Simulation summary

When monoclinic Al2As3Ga4P2Sb in Cm, #8 is calculated with DFT-PBEsol, the enthalpy of formation is -0.3 eV per atom.

We ran DFT-PBEsol on trigonal intermetallic PtCdAl2 in P-3m1, #164 and found that its enthalpy of formation is -0.4 eV per atom.

When tetragonal barium hafnium zirconium oxide Ba2HfZrO6 in P4/mmm, #123 is calculated with DFT-PBE (remark: doubtful: it includes the strain energy of another functional's geometry), the enthalpy of formation is -3.3 eV per atom.

We ran rev-vdW-DF2 on a sheet of Bi2SeTe2 in R3m (1 layer) and found that its enthalpy of formation is -0.2 eV per atom.

When orthorhombic intermetallic Ta2Mo in Fmmm, #69 is calculated with PET-MAD-S 1.6 (machine-learned potential), the enthalpy of formation is -0.1 eV per atom.

We ran DFT-PBEsol on tetragonal intermetallic TaNbRu2 in P4/mmm, #123 and found that its enthalpy of formation is -0.3 eV per atom.

We ran DFT (LDA) on rhombohedral STeW in R3m, #160 (remark: doubtful: it includes the strain energy of another functional's geometry) and found that its enthalpy of formation is -0.5 eV per atom.

We ran DFT-PBEsol on cubic tin zinc hafnium oxide SnZn3Hf4O12 in Im-3, #204 and found that its enthalpy of formation is -2.6 eV per atom.

We ran DFT-PBEsol on monoclinic Br2Cl3Na5 in C2/m, #12 and found that its enthalpy of formation is -1.8 eV per atom.

When monoclinic zinc tin oxide ZnSnO3 in C2/m, #12 is calculated with RPBE (remark: doubtful: it includes the strain energy of another functional's geometry), the enthalpy of formation is -1.4 eV per atom.

We ran DFT-PBEsol on rhombohedral Al2AsP in R3m, #160 and found that its enthalpy of formation is -0.5 eV per atom.

When Mo3NiB3 in Cmcm is calculated with MACE-MPA-0 (machine-learned potential), the enthalpy of formation is -0.5 eV per atom.

When orthorhombic Ge2Si6Ti2VZr in C222, #21 is calculated with DFT-r2SCAN, the enthalpy of formation is -0.4 eV per atom.

We ran DFT-r2SCAN on Ta2Mo8Ge3Si3 in C2 and found that its enthalpy of formation is -0.3 eV per atom.

We ran WC on β-Ga2O3 in C2/m (remark: doubtful: it includes the strain energy of another functional's geometry) and found that its enthalpy of formation is -1.9 eV per atom. Experiment gives Ga2O3 (C2/m) a formation enthalpy of -1089.1 kJ/mol (β, monoclinic).

When monoclinic GaInSeTe in P2/m, #10 is calculated with DFT (LDA) (remark: doubtful: it includes the strain energy of another functional's geometry), the enthalpy of formation is -0.3 eV per atom.